Simulation summary

Crystal; Space group; Theory; Result
Ti5Si2Bi2; Cmce; r2SCAN; "mean Bader effective charge Q_B of Ti 1.18 e; mean Bader effective charge Q_B of Si -1.73 e; mean Bader effective charge Q_B of Bi -1.21 e"
TaMn8Ru3; P3m1; r2SCAN; "mean Bader effective charge Q_B of Ta 1.02 e; mean Bader effective charge Q_B of Mn 0.11 e; mean Bader effective charge Q_B of Ru -0.63 e"
NaTlCaO3; P21/m; r2SCAN; "mean Bader effective charge Q_B of Na 0.87 e; mean Bader effective charge Q_B of Tl 1.46 e; mean Bader effective charge Q_B of Ca 1.55 e; mean Bader effective charge Q_B of O -1.29 e"
Ce2VZnAs2O2; P-4m2; r2SCAN; "mean Bader effective charge Q_B of Ce 1.99 e; mean Bader effective charge Q_B of V 0.96 e; mean Bader effective charge Q_B of Zn 0.35 e; mean Bader effective charge Q_B of As -1.34 e; mean Bader effective charge Q_B of O -1.31 e"
Ba3Pd6Al2; Im-3m; r2SCAN; "mean Bader effective charge Q_B of Ba 1.11 e; mean Bader effective charge Q_B of Pd -0.92 e; mean Bader effective charge Q_B of Al 1.14 e"
RaSr3Br8; I4/mmm; r²SCAN+rVV10; "mean Bader effective charge Q_B of Ra 1.60 e; mean Bader effective charge Q_B of Sr 1.63 e; mean Bader effective charge Q_B of Br -0.81 e"
Sc3AgAl; Cmcm; r2SCAN; "mean Bader effective charge Q_B of Sc 1.18 e; mean Bader effective charge Q_B of Ag -1.64 e; mean Bader effective charge Q_B of Al -1.62 e"
AgAu3Zn6; P21/m; r2SCAN; "mean Bader effective charge Q_B of Ag -0.19 e; mean Bader effective charge Q_B of Au -0.72 e; mean Bader effective charge Q_B of Zn 0.39 e"
BaNiN; P4/mmm; r2SCAN; "mean Bader effective charge Q_B of Ba 1.30 e; mean Bader effective charge Q_B of Ni 0.09 e; mean Bader effective charge Q_B of N -1.38 e"
W6Mo5Cr; P-1; r2SCAN; "mean Bader effective charge Q_B of W -0.13 e; mean Bader effective charge Q_B of Mo 0.09 e; mean Bader effective charge Q_B of Cr 0.35 e"
Sc3Ag2Zn9; Immm; r2SCAN; "mean Bader effective charge Q_B of Sc 1.55 e; mean Bader effective charge Q_B of Ag -0.61 e; mean Bader effective charge Q_B of Zn -0.38 e"
RbTl2MnBr6; P1; r²SCAN+U+rVV10; "mean Bader effective charge Q_B of Rb 0.85 e; mean Bader effective charge Q_B of Tl 0.68 e; mean Bader effective charge Q_B of Mn 1.44 e; mean Bader effective charge Q_B of Br -0.61 e"
USbSe; P4/nmm; r²SCAN+rVV10; "mean Bader effective charge Q_B of U 1.71 e; mean Bader effective charge Q_B of Sb -0.50 e; mean Bader effective charge Q_B of Se -1.21 e"
LaCeCu2O2Se2; P4mm; r2SCAN; "mean Bader effective charge Q_B of La 2.03 e; mean Bader effective charge Q_B of Ce 2.01 e; mean Bader effective charge Q_B of Cu 0.35 e; mean Bader effective charge Q_B of O -1.34 e; mean Bader effective charge Q_B of Se -1.04 e"
Ni2PtAl3; P-3m1; r2SCAN; "mean Bader effective charge Q_B of Ni -1.38 e; mean Bader effective charge Q_B of Pt -3.19 e; mean Bader effective charge Q_B of Al 1.98 e"
Ba2MgNiIn6; R-3m; r2SCAN; "mean Bader effective charge Q_B of Ba 1.21 e; mean Bader effective charge Q_B of Mg 1.38 e; mean Bader effective charge Q_B of Ni -0.54 e; mean Bader effective charge Q_B of In -0.54 e"